- sodium yttrium gallium sulfide (NaY₄GaS₄) [I4/m, no. 87], (310)-oriented surface: PBEsol work function 3.28 eV
- Pt-In compound PtIn [Pm3̄m, no. 221], (110)-oriented surface: r2SCAN work function 4.61 eV
- L12 lanthanum tristannide [Pm3̄m, no. 221], (221)-oriented surface: r2SCAN work function 3.63 eV
- cobalt telluride (CoTe₃) [P3̄1m, no. 162], (112̄2)-oriented surface, ISPIN = 1: r2SCAN+rVV10 work function 4.85 eV